Calculated properties

r2SCAN+rVV10 gives initially bare Ru(10-10), after adsorbing 4.4 N per nm² (0.92 nm² cell) (remark: r2SCAN+rVV10's magnetism here may be an artefact; this method missed its lab check on level shifts) a work function of 5.46 eV and a change in work function from the unmodified surface of 0.59 eV.
r2SCAN+rVV10 gives one Ca adatom on free-standing graphene with an alternating N,O rim-substituted divacancy (4 substituted sites) (adatom at its adsorption site, supercell with 70 sheet atoms) a work function (on the atom's side) of 2.92 eV.
rev-vdW-DF2 predicts that an adlayer of atomic F on Al-terminated D023-ZrAl₃(110) (simulation cell of 1.47 nm² in the surface plane) (remark: the surface itself rearranges; may be far too high, as forms that rebuild the surface were set aside) has a work function (14.3 per nm²) of 4.79 eV, a mean Bader charge per adsorbate (14.3 per nm²) of -0.92 e, a work function (16.3 per nm²) of 5.13 eV and a mean Bader charge per adsorbate (16.3 per nm²) of -0.91 e.
rev-vdW-DF2 predicts that an adlayer of NiCp on Al-terminated Ni2Al3(10-11) (simulation cell of 1.21 nm² in the surface plane) has a work function (0.8 per nm²) of 3.61 eV, a mean Bader charge per adsorbate (0.8 per nm²) of -1.78 e, a work function (1.7 per nm²) of 3.52 eV, a mean Bader charge per adsorbate (1.7 per nm²) of -1.78 e, a work function (2.5 per nm²) of 3.55 eV and a mean Bader charge per adsorbate (2.5 per nm²) of -1.77 e.
RPBE on rescaled r2SCAN geometries gives a free-standing 1.05 nm diameter [110] nanowire of HfN in Fm-3m (24 atoms per repeat, as Hf12N12) (remark: this method missed its lab check on elements' work functions) a work function of 3.62 eV.
RPBE//r2SCAN+rVV10 predicts that initially adsorbate-free CoSi₂(111) with an outermost Si-Co-Si trilayer, bearing 0.9 adsorbed S atoms per nm² (lateral cell area of 1.10 nm²) has a work function of 5.13 eV and a change in work function from the unmodified surface of 0.08 eV.
rev-vdW-DF2 predicts that an adlayer of CH3O on Al/Cu-terminated η2-CuAl(001) (axes b < c < a) (1.23 nm² cell) (remark: the surface itself rearranges; at best metastable in rev-vdW-DF2; may be far too high, as forms that rebuild the surface were set aside) has a work function (8.1 per nm²) of 2.76 eV and a mean Bader charge per adsorbate (8.1 per nm²) of -0.91 e.
rev-vdW-DF2//r2SCAN+rVV10 predicts that Rh(100) + 3.5 Cl/nm² (adsorbed on the bare surface) (lateral cell area of 1.15 nm²) (remark: r2SCAN+rVV10 missed its lab check on level shifts) has a work function of 5.08 eV and a change in work function from the unmodified surface of -0.30 eV.
r2SCAN+rVV10 predicts that initially bare Ir(100), after adsorbing 27.2 F per nm² (1.18 nm² cell) (remark: a rebuilt layer, which a real surface needn't reach; this method missed its lab check on level shifts) has a work function of 7.95 eV and a change in work function from the unmodified surface of 2.22 eV.
r2SCAN gives a free-standing 0.64 nm thick (111) film of TaN in Fm-3m (5 atomic layers, both faces Ta-terminated) (remark: this method missed its lab check on elements' work functions) a work function of 4.92 eV.
r2SCAN predicts that a freestanding NW (wire axis ∥ [110], D = 0.48 nm) of Si1 Ta2 in I4/mcm (10 atoms per unit cell, composition Ta₆Si₄) (remark: this method missed its lab check on elements' work functions; magnetic here, unlike the bulk, perhaps spuriously) has a work function of 3.81 eV.
PBEsol on rescaled r2SCAN geometries gives a free-standing 0.75 nm diameter [100] nanowire of Ru2Al3 in I4/mmm (10 atoms per repeat, as Al6Ru4) (remark: this method missed its lab check on elements' work functions) a work function of 4.25 eV.
rev-vdW-DF2 predicts that nitrogen adatom layer on the RuAl(110) surface exposing both aluminum and ruthenium (simulation cell of 1.01 nm² in the surface plane) (remark: the surface itself rearranges; at best metastable in rev-vdW-DF2; may be far too high, as forms that rebuild the surface were set aside) has a work function (13.8 per nm²) of 4.62 eV and a mean Bader charge per adsorbate (13.8 per nm²) of -1.58 e.
RPBE on rescaled r2SCAN geometries predicts that a substrate-free layer, 0.42 nm thick, parallel to the (110) plane of Al2 Au1 in Fm3̄m (number of atomic layers N = 2) (remark: this method missed its lab check on elements' work functions) has a work function of 4.32 eV.
r2SCAN predicts that a substrate-free layer, 1.1 nm thick, parallel to the (110) plane of Al3 Os2 in I4/mmm (number of atomic layers N = 5) (remark: this method missed its lab check on elements' work functions) has a work function of 4.84 eV.
rev-vdW-DF2 gives an adlayer of acac on Al/Cu-terminated θ-CuAl2(101) (1.88 nm² cell, acac: acetylacetonate) (remark: the surface itself rearranges) a work function (4.3 per nm²) of 3.28 eV and a mean Bader charge per adsorbate (4.3 per nm²) of -1.03 e.
r2SCAN predicts that a substrate-free layer, 2.94 nm thick, parallel to the (110) plane of Mo1 Si2 in I4/mmm (13 atomic layers thick, top surface covered by an ordered oxygen overlayer at 5.6 atoms nm⁻²) (remark: this method missed its lab check on elements' work functions) has a work function (mean of the top and bottom faces) of 4.34 eV.
RPBE//r2SCAN+rVV10 predicts that initially clean ZrN(100) after adsorption of 1.2 Br atoms per nm² (lateral cell area of 0.84 nm²) has a work function of 3.50 eV and a change in work function from the unmodified surface of 1.38 eV.
r2SCAN+rVV10 predicts that one calcium atom on an unsupported 1T-TiS₂ monolayer with two sulfur vacancies, one on each side, at the closest possible distance (adatom at its adsorption site, supercell with 46 sheet atoms) has a work function (on the atom's side) of 4.51 eV.
PBEsol on rescaled r2SCAN geometries predicts that a freestanding NW (wire axis ∥ [21̄1̄0], D = 0.58 nm) of Al3 Pd2 in P3̄m1 (7 atoms per unit cell, composition Al₄Pd₃) (remark: this method missed its lab check on elements' work functions) has a work function of 4.30 eV.
rev-vdW-DF2//r2SCAN+rVV10 predicts that initially bare Ag(111), after adsorbing 13.9 S per nm² (0.86 nm² cell) (remark: a rebuilt layer, which a real surface needn't reach; r2SCAN+rVV10 missed its lab check on level shifts) has a work function of 5.40 eV and a change in work function from the unmodified surface of 0.67 eV.
rev-vdW-DF2//r2SCAN+rVV10 predicts that initially bare W(110), after adsorbing 7.1 S per nm² (0.85 nm² cell) (remark: r2SCAN+rVV10 missed its lab check on level shifts) has a work function of 5.02 eV and a change in work function from the unmodified surface of 0.03 eV.
r2SCAN+rVV10 predicts that Ta(110) + 1.1 O/nm² (adsorbed on the bare surface) (lateral cell area of 0.92 nm²) (remark: this method missed its lab check on level shifts) has a work function of 4.80 eV and a change in work function from the unmodified surface of -0.15 eV.
RPBE on rescaled r2SCAN geometries gives a substrate-free layer, 0.83 nm thick, parallel to the (101) plane of Ir1 Si1 in Pnma (12-atomic-layer slab, Ir-terminated on both sides, unrelaxed spacing of 0.21 Å to the subsurface Si layer) (remark: this method missed its lab check on elements' work functions) a work function of 4.47 eV.
rev-vdW-DF2 gives an adlayer of acac on Pt(111) (1.29 nm² cell, acac: acetylacetonate) (remark: at best metastable in rev-vdW-DF2; a forced packing, past saturation) a work function (7.0 per nm²) of 5.21 eV and a mean Bader charge per adsorbate (7.0 per nm²) of -0.24 e.
RPBE//r2SCAN+rVV10 predicts that the clean NbN(100) surface (lateral cell area of 0.78 nm²) has a work function of 3.00 eV.
r2SCAN gives a substrate-free layer, 1.12 nm thick, parallel to the (111) plane of Al1 Os1 in Pm3̄m (13-layer slab, Al-terminated on both sides) (remark: this method missed its lab check on elements' work functions) a work function of 4.84 eV.
RPBE on rescaled r2SCAN geometries gives a substrate-free layer, 0.69 nm thick, parallel to the (100) plane of As1 Nb1 in I4₁md (4 atomic layers thick, top surface covered by an ordered nitrogen overlayer at 2.4 atoms nm⁻²) (remark: this method missed its lab check on elements' work functions) a work function (mean of the top and bottom faces) of 4.59 eV.
RPBE on rescaled r2SCAN geometries predicts that a free-standing 0.78 nm thick (10-11) film of NbSi2 in P6222 (20 atomic layers, both faces Si-terminated and cut 0.67 Å above the next Si layer) (remark: this method missed its lab check on elements' work functions; partly reconstructed from the ideal cut) has a work function of 4.85 eV.
rev-vdW-DF2 predicts that CO adlayer on the Si/Ti-terminated Ti₅Si₃(0001) surface (simulation cell of 1.44 nm² in the surface plane) (remark: the program warned about an electronic state) has a work function (0.7 per nm²) of 4.68 eV and a mean Bader charge per adsorbate (0.7 per nm²) of -1.37 e.
r2SCAN predicts that a free-standing 0.48 nm thick (110) film of ZrSi2 in Cmcm (8 atomic layers, both faces Si-terminated and cut 0.37 Å above the next Si layer) (remark: this method missed its lab check on elements' work functions; partly reconstructed from the ideal cut) has a work function of 4.68 eV.
RPBE on rescaled r2SCAN geometries gives a substrate-free layer, 0.43 nm thick, parallel to the (101̄1) plane of Si2 Ta1 in P6₂22 (11 atomic layers, symmetric Si termination, as-cut d12 = 0.67 Å to the subsurface Si layer) (remark: this method missed its lab check on elements' work functions) a work function of 4.82 eV.